r2SCAN+rVV10 gives Li_Al in Al1 As4 In3 (space group No. 215) (an ordered alloy) a Bader charge of the Li atom in charge state -2 of 0.85 e.
r2SCAN+rVV10 predicts that Li_Pb in rock salt PbSe (space group No. 225) has a Bader charge of the Li atom in charge state -1 of 0.91 e.